| crystal | case | functional | remark | result |
|---|---|---|---|---|
| gas-phase reaction Mg(dmae)2 → Mg(dmae) + dmae | dmae: 2-dimethylaminoethoxo | CCSD(T)//PBE0-D3(BJ) | not checked against measurements | bond dissociation enthalpy at 298 K 504.2 kJ/mol |
| the gas-phase reaction SiMe3(OAc) → SiMe3 + OAc | - | PBE0-D3(BJ) | not checked against measurements | bond dissociation enthalpy at 298 K 482.8 kJ/mol; reaction entropy at 298 K and 1 bar 187 J/(mol K) |
| gas-phase reaction ZrCl4(C2H4) → ZrCl4 + C2H4 | - | r²SCAN-D4//PBE0-D3(BJ) | not checked against measurements | bond dissociation enthalpy at 298 K 18.1 kJ/mol |
| gas-phase reaction SnMeF3 → SnF3 + Me | - | PBE0-D3(BJ) | - | bond dissociation enthalpy at 298 K 291.3 kJ/mol; reaction entropy at 298 K and 1 bar 152 J/(mol K) |
| gas-phase reaction SiCl2(NCMe) → SiCl2 + MeCN | NCMe: acetonitrile | CCSD(T)//PBE0-D3(BJ) | not checked against measurements | bond dissociation enthalpy at 298 K 34.2 kJ/mol |
| gas-phase reaction BCl3(SMe2) → BCl3 + Me2S | - | CCSD(T)//PBE0-D3(BJ) | - | bond dissociation enthalpy at 298 K 63.8 kJ/mol |
| gas-phase reaction BCl2(dmae) → BCl2 + dmae | dmae: 2-dimethylaminoethoxo | PBE0-D3(BJ) | not checked against measurements | bond dissociation enthalpy at 298 K 588.2 kJ/mol; reaction entropy at 298 K and 1 bar 221 J/(mol K) |
| gas-phase reaction NiCl2(thf) → NiCl2 + THF | thf: tetrahydrofuran | ωB97M(2)//PBE0-D3(BJ) | this method missed its lab check | bond dissociation enthalpy at 298 K 99.6 kJ/mol |
| gas-phase reaction LaCl3(SMe2) → LaCl3 + Me2S | - | PBE0-D3(BJ) | not checked against measurements | bond dissociation enthalpy at 298 K 103.4 kJ/mol; reaction entropy at 298 K and 1 bar 154 J/(mol K) |
| gas-phase reaction In(NMe2)2(OiPr) → In(NMe2)(OiPr) + NMe2 | - | ωB97M(2)//PBE0-D3(BJ) | not checked against measurements | bond dissociation enthalpy at 298 K 233.9 kJ/mol |
| gas-phase reaction CrBr4 → CrBr3 + Br | - | CCSD(T)//PBE0-D3(BJ) | the program warned about an electronic state | bond dissociation enthalpy at 298 K 223.9 kJ/mol |
| gas-phase reaction Zr(NMe2)3(NEt2) → Zr(NMe2)2(NEt2) + NMe2 | - | ωB97M(2)//PBE0-D3(BJ) | not checked against measurements | bond dissociation enthalpy at 298 K 375.3 kJ/mol |
| the gas-phase reaction MoMeCl5 → MoCl5 + Me | - | ωB97M-V//PBE0-D3(BJ) | - | bond dissociation enthalpy at 298 K 36.9 kJ/mol; Gibbs energy of reaction at 298 K and 1 bar -11 kJ/mol; Gibbs energy of reaction at 500 K and 1 bar -43 kJ/mol; Gibbs energy of reaction at 700 K and 1 bar -75 kJ/mol |
| the gas-phase reaction Ir(acac)(CO)2 → Ir(CO)2 + acac | acac: acetylacetonato | PBE0-D3(BJ) | not checked against measurements; spin-orbit coupling is treated only roughly | bond dissociation enthalpy at 298 K 432.6 kJ/mol; reaction entropy at 298 K and 1 bar 209 J/(mol K) |
| gas-phase reaction TiCl3(hfac) → TiCl3 + hfac | hfac: hexafluoroacetylacetonato | CCSD(T)//PBE0-D3(BJ) | not checked against measurements | bond dissociation enthalpy at 298 K 374.5 kJ/mol |
| the gas-phase reaction SnCl2(OiPr)2 → SnCl(OiPr)2 + Cl | - | CCSD(T)//PBE0-D3(BJ) | - | bond dissociation enthalpy at 298 K 361.4 kJ/mol |